Calculated properties

bare AlN(10-10), band of the antisymmetric Al-N stretch of N bonded to three Al and Hf (mixed with the Hf-N stretch of N bonded to three Al and Hf; the highest in wavenumber of 3 such; one mode per cell) at the reacting site after the step Hf(NMe2)4 → Hf(NMe2)3* + NMe2*, 0.9 nm² supercell by HSE06-D3(BJ) (remark: the product may have lower forms) → mean length of the stretching bonds 1.881 Å
polar Pca2_1 HfO2(111) slab between the (0001) faces of two ruthenium electrodes shorted together, 6 cation planes thick, hcp Ru strained to fit the film, abrupt single-domain model, polarization counted from cubic fluorite, with 1/2 N added for each outermost cation at its top interface, polarized toward the top interface by r²SCAN+rVV10 (remark: not checked against measurements) → out-of-plane zero-field polarization of the structure in the film's middle (counted from cubic fluorite) 36.5 μC/cm², electric displacement field in the film's middle 37.5 μC/cm², out-of-plane strain in the film's middle (relative to the bulk at the same in-plane lattice) -0.1 %, mean out-of-plane polar cation-anion offset in the bulk 0.17 Å